{"compound": "huntite-type DyAl3(BO3)4", "method": "r²SCAN", "density [g/cm³]": 4.43, "energy above competing phases [meV/atom]": -11}
{"compound": "GaSb2Te", "space_group": "#123", "method": "r2SCAN+rVV10", "density [g/cm³]": 6.71, "energy above competing phases [meV/atom]": 163, "cohesive energy [eV/atom]": 2.83, "states at Fermi level [per eV per atom]": 0.52}
{"compound": "Cu3V4O12", "space_group": "#204", "method": "r²SCAN", "density [g/cm³]": 5.28, "energy above competing phases [meV/atom]": 52, "cohesive energy [eV/atom]": 5.36, "states at Fermi level [per eV per atom]": 0.22}
{"compound": "Ca2NiAl4Ge2", "space_group": "#139", "method": "r²SCAN", "density [g/cm³]": 3.83, "energy above competing phases [meV/atom]": -36, "cohesive energy [eV/atom]": 4.04, "states at Fermi level [per eV per atom]": 0.29}
{"compound": "MnFeGa", "space_group": "#194", "method": "r²SCAN", "density [g/cm³]": 7.50, "energy above competing phases [meV/atom]": 72, "cohesive energy [eV/atom]": 3.68, "states at Fermi level [per eV per atom]": 0.22}
{"compound": "Tb5Ni2Sb", "space_group": "#140", "method": "r2SCAN+rVV10", "density [g/cm³]": 8.97, "energy above competing phases [meV/atom]": 9, "states at Fermi level [per eV per atom]": 0.76}
{"compound": "LaNb2Ge2", "space_group": "#139", "method": "GGA-PBEsol", "density [g/cm³]": 7.71, "energy above competing phases [meV/atom]": 21, "states at Fermi level [per eV per atom]": 0.36}
{"compound": "Tl5Bi", "space_group": "C2/m", "method": "r2SCAN+rVV10", "density [g/cm³]": 11.41, "energy above competing phases [meV/atom]": 0, "cohesive energy [eV/atom]": 2.41, "states at Fermi level [per eV per atom]": 0.39}